Simulation summary

| Compound | System | Method | Remark | Ga 2p chemical shift in binding energy, referenced to the average of all Ga sites in the defect-free film [eV] |
|---|---|---|---|---|
| amorphous InGaZnO_x (In/Ga/Zn molar ratio 2/1/2) | Ga atom (with a share of the trapped electrons; neighbours O at 1.88, 1.97, 2.16 and 2.35 Å; nearest metal Zn at 2.65 Å; 1.62 Å from the defect) at an O vacancy (charge 0; the missing O was bonded to 1 In, 1 Ga and 1 Zn; nearest metals Ga at 1.6 Å, Zn at 1.6 Å, In at 2.0 Å, In at 3.5 Å and Ga at 3.6 Å) | r2SCAN ΔSCF | not checked against measurements; a learned potential made the glass | -0.37 |
| amorphous InGaZnO4 | Ga atom (neighbours O at 1.85, 1.93, 1.93, 1.96 and 2.09 Å; nearest metal Zn at 3.04 Å; 2.68 Å from the defect) at interstitial H (charge +1; as a hydroxyl; nearest metals In at 2.5 Å, Ga at 2.6 Å, Ga at 2.7 Å, Zn at 2.7 Å and In at 3.0 Å) | LAK ΔSCF on r2SCAN geometries | not checked against measurements; a learned potential made the glass; without the cell's charged background, about 0.2 eV higher per unit of positive charge | -0.10 |
| amorphous Ga2O3 | Ga atom (neighbours O at 1.84, 1.89 and 1.90 Å; H at 1.56 Å; nearest metal Ga at 3.03 Å; 1.56 Å from the defect) at an O vacancy holding one H (charge +1; as H on metal; the missing O was bonded to 3 Ga; nearest metals Ga at 1.9 Å, Ga at 2.2 Å, Ga at 2.3 Å, Ga at 3.3 Å and Ga at 3.7 Å) | LAK ΔSCF on r2SCAN geometries | not checked against measurements; a learned potential made the glass; without the cell's charged background, about 0.2 eV higher per unit of positive charge | 0.29 |